formula & system & method & remark & r_min(Pd–F), charge state q = -2 [Å] & displacement of Pd from the lattice site in charge state -2 [Å] & r_min(Pd–F), charge state q = -3 [Å] & displacement of Pd from the lattice site in charge state -3 [Å] & r_min(Pd–Ca), charge state q = -4 [Å] & displacement of Pd from the lattice site in charge state -4 [Å] \\
\hline
fluorite calcium fluoride & substitutional Pd on the Ca site & r²SCAN & this charge state isn't settled & 2.40 & 0.88 & 2.53 & 1.15 & 2.77 & 1.24 \\